When Mo₂V₃NbSi₄ (space group Amm2, No. 38) is calculated with PET-MAD-S 1.6 (machine-learned potential), the compression modulus is 178 GPa.